Computed values

r2SCAN+U gives CaNiH3BP2O10 (C2/c) an antiferromagnetic transition temperature of 14 K, a magnetic transition temperature (MFA) of 28 K, a paramagnetic Curie temperature θ$_{p}$ of -28 K, a magnon bandwidth W of 7.3 meV, a fastest spin-wave speed of 5.1 km s⁻¹ and a lowest magnon propagation speed of 0.38 km s⁻¹.
r2SCAN+U+rVV10 gives Ra2MnBr6 (P21/c) an antiferromagnetic transition temperature of 2.2 K, a magnetic transition temperature (MFA) of 2.9 K, a paramagnetic Curie temperature θ$_{p}$ of -3.8 K, a magnon bandwidth W of 0.35 meV, a fastest spin-wave speed of 0.27 km s⁻¹ and a lowest magnon propagation speed of 0.17 km s⁻¹.